DFT results

When tetragonal SnCdS2 in P4/mmm is calculated with HSE06 hybrid DFT (remark: without LO-TO splitting), the highest phonon wavenumber at q = 0 (without LO–TO splitting) is 181 cm^-1.

When tetragonal YPO2F2 in P-4m2 is calculated with HSE06 hybrid DFT, the theoretical VBM–CBM gap is 0.00 eV.

We ran r2SCAN meta-GGA on La2Bi2O4SeS in Pm (remark: doubtful) and found that its hole eff. mass (directional harmonic avg.) is 1.294 m_0.

When tetragonal Rh2Zr2AsP in P-4m2 is calculated with r2SCAN+D3(BJ)-ATM, the average ε∞ is 15.00 and the directionally averaged long-wavelength refractive index is 3.873.